Calculated properties

With optB88-vdW//rev-vdW-DF2, we obtain for the reaction N2H4* → 2 NH2* on Ru(10-15) precovered with 1.2 chd per nm² (1.69 nm² cell, chd: 1,3-cyclohexadiene) (remark: the same calculation in rev-vdW-DF2 missed its lab check on clean surfaces' barriers; any barrier to entering the layer is left out) a transition-state level on the energy profile, with the gas-phase reactant as zero of -1.42 eV.